When a (010)-oriented MgPd6Zn5 surface (Cmmm) (6.1 Å thin film) is calculated with r²SCAN+D3(BJ), the N(E) within ~0.2 eV of E_F is 0.425 states/eV per atom.
We ran r²SCAN+D3(BJ) on a substitutional Se impurity at the Br site (Se(Br)) in HfVBr6 (P-31m) (substitution level 1/18) and found that its cell spin magnetic moment is 8 Bohr magnetons and its largest local spin magnetic moment μ_spin is 2.550 Bohr magnetons.